Zn2Ag2TeO6 [C2/m, no. 12], (010) face, d_slab = 9.2 Å / N12-SX / theoretical minimum direct band gap 2.412 eV
La2MgO4 [Cmce, no. 64], (110) face, d_slab = 7.5 Å / HSE06 hybrid DFT / theoretical minimum direct band gap 4.355 eV
double perovskite CaHe2ZrF6, (110) face, d_slab = 6.0 Å / DFT (PBEsol) / theoretical minimum direct band gap 6.821 eV
ZrCuNaTe3 [Pnma, no. 62], (001) face, d_slab = 16.3 Å / HSE06 hybrid DFT / theoretical minimum direct band gap 0.822 eV
Bi3In4Au3 [P3m1, no. 156], (11-20) face, d_slab = 4.4 Å / HSE12 (remark: doubtful) / theoretical minimum direct band gap 0.479 eV
Ge2PtSe2Te2 [C2/m, no. 12], ultrathin sheet, thickness of 2 layers / TASK / theoretical minimum direct band gap 1.105 eV
K2ThAu2Te4 [C2/m], (100) surface, 8.1 Å film / revTPSS / theoretical minimum direct band gap 0.622 eV
ordered Hg0.5Zn0.5Se [Cm, no. 8], (010) face, d_slab = 8.3 Å / SG4 / theoretical minimum direct band gap 1.077 eV
BaSeS [Cmcm], sheet, 2 layers / rev-vdW-DF2 / theoretical minimum direct band gap 1.132 eV
Sn5MgTe6 [C2/m, no. 12], (010) face, d_slab = 13.2 Å / HISS / theoretical minimum direct band gap 1.089 eV
HfBaP2 [R-3m, no. 166], (11-20) face, d_slab = 7.8 Å / HSE12 / theoretical minimum direct band gap 1.058 eV
Cd2BaK2Te4 [C2/m, no. 12], (010) face, d_slab = 9.2 Å / HISS / theoretical minimum direct band gap 1.679 eV
cobaltite (cobalt sulfarsenide) / r²SCAN+rVV10 / theoretical minimum direct band gap 1.438 eV
Li2CdSiS4 [I-4], (100) surface, 8.4 Å film / HSE06 hybrid DFT / theoretical minimum direct band gap 3.706 eV; vs measured: bulk Li2CdSiS4 (orthorhombic, Pmn21): band gap 3.76 eV
Sn2HfS3Se3 [R3, no. 146], ultrathin sheet, 1 monolayer / r²SCAN+D3(BJ) / theoretical minimum direct band gap 1.276 eV
BaTeSe2 [C2/c, no. 15], (001) face, d_slab = 7.2 Å / r2SCAN meta-GGA / theoretical minimum direct band gap 0.892 eV
GaAl4PAs4 [Cm], (010) surface, 8.0 Å film / GAM / theoretical minimum direct band gap 1.550 eV
SnCsSbBr6 [P312, no. 149] / vdW-DF-cx / theoretical minimum direct band gap 2.506 eV
ordered Mg0.4Cd0.4Hg0.2S [Cm, no. 8], (010) face, d_slab = 8.2 Å / HISS / theoretical minimum direct band gap 3.430 eV
KHBr2 [P63/mmc, no. 194], (11-20) face, d_slab = 7.7 Å / DFT (PBEsol) / theoretical minimum direct band gap 4.490 eV
ordered In0.8Al0.2P0.4As0.6 [Cm, no. 8], (010) face, d_slab = 4.2 Å / HSE06 hybrid DFT / theoretical minimum direct band gap 2.402 eV
ordered AlAs0.4Sb0.6 [R3m, no. 160] / HISS / theoretical minimum direct band gap 1.617 eV
SnCdPb3Te5 [Cm, no. 8], (010) face, d_slab = 6.7 Å / HSE06 hybrid DFT / theoretical minimum direct band gap 0.911 eV
AlGaS3 [Pnma, no. 62] / HSE06 hybrid DFT / theoretical minimum direct band gap 3.842 eV
SnKH [P21/m, no. 11], (010) face, d_slab = 13.7 Å / sX-LDA / theoretical minimum direct band gap 0.527 eV
vacancy-ordered double perovskite cesium hafnium bromide [Fm-3m, no. 225], (111) face, d_slab = 18.7 Å / HSE06 hybrid DFT / theoretical minimum direct band gap 4.577 eV
ordered ZnS0.2Te0.8 [Imm2, no. 44], (100) face, d_slab = 8.4 Å / DFT-LDA / theoretical minimum direct band gap 1.851 eV
Ca2CdAsSb [Cmc21], (100) surface, 6.6 Å film / HSE06 hybrid DFT / theoretical minimum direct band gap 0.755 eV
ordered In0.25Al0.75As0.75Sb0.25 [P3m1, no. 156], (11-20) face, d_slab = 10.4 Å / HSE06 hybrid DFT / theoretical minimum direct band gap 1.832 eV
FrSnAs [P63mc] / HSE06 hybrid DFT / theoretical minimum direct band gap 0.618 eV / orientationally averaged effective hole mass (harmonic average) 0.219 m_0
Hg2Zn3Te5 [I-4m2], (100) surface, 4.4 Å film / DFT-LDA / theoretical minimum direct band gap 1.884 eV
RbBS3 [P21/c, no. 14], (001) face, d_slab = 11.2 Å / HSE06 hybrid DFT / theoretical minimum direct band gap 3.322 eV